Simulation summary

Within DFT (LDA), K2ZnH4 in I4/mmm, no. 139 is found to have a ΔEf of -0.3 eV atom⁻¹.

Within PET-OMat-S (machine-learned potential), Cd3PbS3Se in P4/mmm, no. 123 is found to have a ΔEf of -0.5 eV atom⁻¹.

MgZnLa2Al2 in Immm, no. 71 was studied in optB86b-vdW (remark: doubtful: it includes the strain energy of another functional's geometry), where its ΔEf equals -0.3 eV atom⁻¹.

Within DFT (LDA), Pb4Bi4Se5Te5 in Pm, no. 6 (remark: doubtful: it includes the strain energy of another functional's geometry) is found to have a ΔEf of -0.3 eV atom⁻¹.

Within DFT-r2SCAN, Cd2HgZnSe4 in Pm, no. 6 is found to have a ΔEf of -0.6 eV atom⁻¹.

Within DFT (LDA), BaMgTe2 in P4/mmm is found to have a ΔEf of -1.1 eV atom⁻¹.

Within DFT-HSE06, CaLiSb2 in I4/mmm, no. 139 (remark: doubtful: it includes the strain energy of another functional's geometry) is found to have a ΔEf of -0.6 eV atom⁻¹.

Within OFR2, Pt2CoAl3 in P4/mmm, no. 123 (remark: doubtful: it includes the strain energy of another functional's geometry) is found to have a ΔEf of -0.8 eV atom⁻¹.

Within vdW-DF3-opt2, NaHg2InS4 in Cm, no. 8 (remark: doubtful: it includes the strain energy of another functional's geometry) is found to have a ΔEf of -0.5 eV atom⁻¹.

MgCdSe2 in I-42d, no. 122 was studied in TM, where its ΔEf equals -0.9 eV atom⁻¹.

Within DFT-PBEsol, LiNbN2 in R-3m, no. 166 is found to have a ΔEf of -0.8 eV atom⁻¹.

Within rVV10, CCl2F3I in Cmce, no. 64 is found to have a ΔEf of -1.1 eV atom⁻¹.